DFT results

compound  case  theory  remark  solute segregation energy to the lowest-energy site from a substitutional site in bulk Mo (negative if bound) [eV]
Na at the bcc Mo Σ9 (114)[1-10] symmetric tilt GB  one segregated atom for every 0.84 nm² of boundary  RPBE  the same calculation in r2SCAN missed its lab check  -1.66
Al dopant at the coincidence-site-lattice interface between Mo(110) and two stacked graphene sheets  solute coverage of one atom per 1.12 nm², surface unit cells matched 16:22, relative rotation 6.2°, -0.1% and -2.6% strain on graphene  rev-vdW-DF2  not checked against measurements; an idealized interface, with no sites tried inside the graphene  -0.70
Sn at the Mo/TiN coincidence phase boundary, (110) plane of Mo against the N-terminated (111) plane of TiN  interfacial solute density of one atom per 0.98 nm², 14:13 surface cells in coincidence at 0.8°, TiN side strained by 0.2% and -2.7%  DFT (r2SCAN)  not checked against measurements; an idealized interface, with no sites tried inside the TiN  -0.40
vanadium at the coincidence-lattice interface of molybdenum (110) with the oxygen-terminated (0001) face of α-quartz SiO2  interfacial solute density of one atom per 1.19 nm², 17:6 surface cells in coincidence at 4.7°, SiO2 side strained by -0.9% and -4.3%  DFT (r2SCAN)  not checked against measurements; an idealized interface, with no sites tried inside the SiO2; the partner has distorted  -0.54